First-principles data

With ωB97M-V//ωB97X-D3(BJ), we obtain for the reactant-side complex (gas-phase protolysis, TiI4 + N2H4 → Ti(NH2NH)I3 + HI) (singlet) (remark: not checked against measurements) an enthalpy at 298 K relative to the separated reactants of -86.4 kJ/mol. Calculations on an intermediate of the gas-phase ligand exchange Cu(iPr-amd) + Al(CH3)3 → Cu(CH3) + Al(iPr-amd)(CH3)2 (singlet, with both the old and the new bonds; iPr-amd: N,N'-diisopropylacetamidinate) with r2SCAN-D4//ωB97X-D3(BJ) (remark: not checked against measurements) yield an enthalpy at 298 K relative to the separated reactants of -252.7 kJ/mol. With PBE0-D3(BJ)//ωB97X-D3(BJ), we obtain for the reactant complex of the gas-phase protolysis MoOF4 + HN(CH3)2 → MoO(N(CH3)2)F3 + HF (singlet) (remark: not checked against measurements) an enthalpy at 298 K relative to the separated reactants of -102.4 kJ/mol. With PBE0-D3(BJ)//ωB97X-D3(BJ) (ωB97X-V for some structures), we obtain for the pre-reactive complex for the oxidative addition reaction Ru(C6H6) + H2O → RuH(C6H6)(OH) in the gas phase (triplet) (remark: not checked against measurements) an enthalpy at 298 K relative to the separated reactants of -47.0 kJ/mol. Calculations on the pre-reaction complex of the gas-phase insertion RhCl(PF3)2 + SiH2 → Rh(SiH2Cl)(PF3)2 (singlet) with PW6B95-D3(BJ)//ωB97X-D3(BJ) (remark: not checked against measurements) yield an enthalpy at 298 K relative to the separated reactants of -230.2 kJ/mol. With PW6B95-D3(BJ)//ωB97X-D3(BJ), we obtain for an intermediate of the gas-phase ligand exchange WO2Cl2 + BH3 → WH(O)2Cl + BH2Cl (singlet, with both the old and the new bonds) (remark: not checked against measurements) an enthalpy at 298 K relative to the separated reactants of -50.1 kJ/mol. With PBE0-D3(BJ)//ωB97X-D3(BJ), we obtain for an intermediate of the gas-phase ligand exchange MoH2Cp2 + AlCl3 → MoH2CpCl + AlCpCl2 (singlet, with both the old and the new bonds) (remark: not checked against measurements) an enthalpy at 298 K relative to the separated reactants of 19.9 kJ/mol. With r2SCAN-D4//ωB97X-D3(BJ), we obtain for an intermediate of the gas-phase ligand exchange Pt(acac)2 + Si2H6 → PtH(acac) + CH3C(O)CHC(CH3)OSiH2SiH3 (singlet, whose only reacting bonds are the old Pt-O and the new Pt-H; acac: acetylacetonate) (remark: not checked against measurements) an enthalpy at 298 K relative to the separated reactants of -64.7 kJ/mol. Calculations on the entrance-channel complex of the gas-phase CH3C(O)OH + c-(OSiH2OSiH2OSiH2) → CH3C(O)OSiH2OSiH2OSiH2OH reaction (singlet; second reactant: a molecular model of a siloxane ring of three Si; surface modeled: silica) with r2SCAN-D4//ωB97X-D3(BJ) (remark: not checked against measurements) yield an enthalpy at 298 K relative to the separated reactants of -29.8 kJ/mol. With PBE0-D3(BJ)//ωB97X-D3(BJ), we obtain for the reactant complex of the gas-phase protolysis Ir(EtCp)(chd) + HCOOH → Ir(HCOO)(chd) + EtCpH (singlet; EtCpH: 1-ethylcyclopentadiene, chd: 1,3-cyclohexadiene) (remark: not checked against measurements) an enthalpy at 298 K relative to the separated reactants of -29.9 kJ/mol. Calculations on the reactant complex of the gas-phase abstraction Pt(MeCp)(CH3)3 + H → Pt(cyclo[C(CH2)CHCHCHCH])(CH3)3 + H2 (doublet) with ωB97M-V//ωB97X-D3(BJ) (remark: not checked against measurements) yield an enthalpy at 298 K relative to the separated reactants of 1.0 kJ/mol. Calculations on the product complex of the gas-phase protolysis Mo(N(CH3)2)4 + CH3OH → Mo(N(CH3)2)3(CH3O) + HN(CH3)2 (singlet) with PW6B95-D3(BJ)//ωB97X-D3(BJ) (remark: not checked against measurements) yield an enthalpy at 298 K relative to the separated reactants of -53.4 kJ/mol.